crystal	symmetry	case	method	remark	result
monoclinic Al3 In1 Mg3 O12 Sc2	No. 8	+1% (001) biaxial strain	PET-OMat-S (machine-learned potential)	-	elastic strain energy 1.870 meV/atom; ⟨σ∥⟩ (tension positive) 2.636 GPa
Ca3WO6	R-3	+2% biaxial strain in the (0001) plane, other dimensions held	DFT-PBEsol	-	elastic strain energy 8.107 meV/atom; ⟨σ∥⟩ (tension positive) 5.063 GPa
FeNiO3	R-3	+1% biaxial strain in the (10-10) plane	PET-OMat-S (machine-learned potential)	-	elastic strain energy 1.494 meV/atom; ⟨σ∥⟩ (tension positive) 2.284 GPa
CuAu-type CuInSe2	-	+2% (001) biaxial strain	WC	-	elastic strain energy 3.363 meV/atom; ⟨σ∥⟩ (tension positive) 1.183 GPa
HfZrSe4	C2/m	+1.5% biaxial strain in the (100) plane, other dimensions held	PBE+D3(BJ)	-	elastic strain energy 4.616 meV/atom; ⟨σ∥⟩ (tension positive) 1.967 GPa
monoclinic Pt4 S10 Ta1	No. 12	under biaxial strain of -3% in the (100) plane, other dimensions fixed	PBE+D3(BJ)	-	elastic strain energy 19.34 meV/atom; ⟨σ∥⟩ (tension positive) -5.899 GPa
rhombohedral Co3 Li2 Nb1 O8	No. 166	-1% axial strain in the [1-100] direction	PET-MAD-S 1.6+D3(BJ) (machine-learned potential)	-	elastic strain energy 0.566 meV/atom; σ (uniaxial, tension positive) -1.940 GPa
monoclinic Hg1 In2 Mg2 Pb1	No. 6	-2% (010) biaxial strain	DFT-PBEsol	doubtful	elastic strain energy 4.693 meV/atom
tetragonal Cs2 I3 Rb1	No. 139	+1.5% axial strain in the [001] direction	PBE+D3(BJ)	-	elastic strain energy 0.918 meV/atom; σ (uniaxial, tension positive) 0.350 GPa
tetragonal B7 N6 P1	No. 119	under biaxial strain of +2.25% in the (001) plane, other dimensions fixed	PET-OMAD-S (machine-learned potential)	-	elastic strain energy 14.59 meV/atom; ⟨σ∥⟩ (tension positive) 15.28 GPa
trigonal Al3 As1 P1 Sb1	No. 156	-1% axial strain in the [11-20] direction	DFT-PBE	-	elastic strain energy 0.784 meV/atom; σ (uniaxial, tension positive) -0.994 GPa
Zr5HfCN5	P3m1	+1.5% uniaxial strain along [1-100]	PET-OMat-S (machine-learned potential)	-	elastic strain energy 2.708 meV/atom; σ (uniaxial, tension positive) 4.716 GPa
trigonal ordered Mg0.5Cd0.25Zn0.25O	No. 156	+2.4% (11-20) biaxial strain	PET-OMat-S (machine-learned potential)	-	elastic strain energy 7.833 meV/atom; ⟨σ∥⟩ (tension positive) 4.013 GPa
rhombohedral ordered WSe0.25S1.75	No. 160	-0.5% (0001) biaxial strain	DFT (LDA)	-	elastic strain energy 0.877 meV/atom; ⟨σ∥⟩ (tension positive) -1.532 GPa
orthorhombic Fe2 Ni1 Pt1	No. 47	+1% (001) biaxial strain	SevenNet-0 (machine-learned potential)	-	elastic strain energy 1.591 meV/atom; ⟨σ∥⟩ (tension positive) 2.066 GPa
orthorhombic As2 O1 Si2	No. 36	under biaxial strain of -2.25% in the (100) plane, other dimensions fixed	PET-OMat-S (machine-learned potential)	-	elastic strain energy 3.396 meV/atom; ⟨σ∥⟩ (tension positive) -1.294 GPa